* Ag₂CdSnTe₄ (I4̄2m, No. 121): MACE-MPA-0 (machine-learned potential) lowest optical phonon at the zone centre (negative if imaginary) 31.66 cm⁻¹
* K₃SeTaTe₃ (R3m, No. 160), +2.4% uniaxial strain along [1-100]: HSE06 (remark: without LO-TO splitting) top optical phonon 285 cm-1
* O₆Sn₂Zr (P3̄1m, No. 162): HSE06 theoretical band gap 5.11 eV
* Rh2CuAl2 (P3m1): MS-PBEl density of states within about 0.2 eV of the Fermi level 0.359 states/eV per atom
* ordered Sn₀.₅Ge₀.₅AsSe (Pnna, No. 52): r2SCAN+D3(BJ) (remark: doubtful) hole mass (harmonic mean over directions) 0.672 m_e
* Cl₆NaRh (R3̄, No. 148): PBEsol energy of formation -0.74 eV/atom
* Fe₅W₃ (P4/mmm, No. 123), at 1.5 GPa: PBEsol+SOC density of states within about 0.2 eV of the Fermi level 0.796 states/eV per atom, largest spin moment on one atom 2.063 μB, largest orbital moment on one atom, in size 0.100 μB
* ordered GaTe₀.₂₅Se₀.₂₅S₀.₅ (R3m, No. 160): rVV10 shear modulus (Hill average) 16.89 GPa, Young's modulus (Hill average) 43.02 GPa, elastic constant C11 85.49 GPa, elastic constant C12 22.57 GPa, elastic constant C13 13.76 GPa
* HfSe₃Te₃Zr₂ (P3m1, No. 156), at 4.5 GPa: HSE06+D3(BJ) theoretical band gap 0.00 eV
* NiPdSn (P4/nmm, No. 129): PBEsol volume 15.6 Å³/atom
* HfZn3 (Pm-3m): PET-OMat-S (machine-learned potential) lowest optical phonon at the zone centre (negative if imaginary) 94.66 cm⁻¹
* GaAl2NP2 (Imm2), at 4.5 GPa: LDA theoretical smallest direct gap 0.521 eV
* CoPt₄ (I4/mmm, No. 139): HSE06 density of states within about 0.4 eV of the Fermi level 0.533 states/eV per atom, spin polarisation near the Fermi level -39.43 %, largest spin moment on one atom 2.445 μB
* N₂Sc₂Ti (Immm, No. 71), on the lattice of Sc2ZrN2: r2SCAN phonon-limited resistivity at 300 K 49.6 μΩ cm
* N₂TaZr (P6̄2m, No. 189): PET-OMAD-S (machine-learned potential) bulk modulus 273 GPa
* Pd₂Ta (Immm, No. 71), +1.2% biaxial strain in the (001) plane: PBEsol mean Fermi velocity 5.160 10⁵ m/s, energy relative to the unstrained cell 5.385 meV/atom, mean in-plane stress, positive in tension 4.651 GPa